LDA on r²SCAN+rVV10 geometries predicts that the short-circuited ZrB2/wz-Al0.67Sc0.33N/ZrB2 heterostructure (B-terminated electrodes, all layers (0001)-oriented) (8 cation layers thick, ordered alloy with zigzag minority-cation chains, AlB2-type ZrB2 strained to match the film, abrupt interfaces, single domain) (remark: the same calculation in r2SCAN+rVV10 missed its lab check; includes any change in the interface's bonding) has a ΔΦB for electrons (P away from electrode − P toward electrode) of -0.99 eV.

rev-vdW-DF2 predicts that an ordered monolayer of the thiol C18H38S (R-SH → RS* + H*, R = octadecyl, H* on a surface anion) on bare rutile TiO2(110) (areal density 5.23 nm⁻², 2-molecule supercell) (remark: not checked against measurements; sensitive to the slab's thickness; not every molecule is bonded to the surface; protons moved, so the layer isn't quite the equation's product) has a ΔE_rxn per molecule (vs uncoated surface + gas, negative if favourable) of -2.08 eV and an energy change per unit area on reaction of the gas with the uncoated surface (negative if energy is released) of -10.9 eV/nm².

r2SCAN predicts that the (Al_{Hf}–Si_{Hf}) defect complex in monoclinic HfO2 (P2_1/c, #14) (charge -1, C1 symmetry, local vibrational mode: the 2nd highest of 3) has a mode kinetic energy fraction on the defect Si of 0.33, a KE(O)/KE(mode) for O at 1.66 Å from defect Si (higher ratio of 2 such atoms) of 0.18, a normalized kinetic energy distribution (KED) weight in the mode for a neighboring O atom 1.67 Å away from the defect's Si of 0.16, a normalized kinetic energy distribution (KED) weight in the mode for a neighboring O atom 1.65 Å away from the defect's Si of 0.14 and a mode kinetic energy fraction on O at 1.66 Å from the defect Si atom (lower value of 2 such neighbors) of 0.10.

r2SCAN gives a Ga atom (bonded to 5 O; 2.55 Å from the defect) at interstitial H (charge +1; as a hydroxyl; nearest metals Ga at 2.3 Å, Ga at 2.5 Å, Ga at 2.5 Å, In at 2.6 Å and Zn at 3.0 Å) in a-InGaZnO (In:Ga:Zn = 2:2:1) (remark: such values missed their lab check; a learned potential made the glass; the sign means little, as η is near 1) a gallium-71 quadrupolar coupling C_Q of 8.9 MHz and an asymmetry ηQ of the quadrupole coupling tensor of 0.98.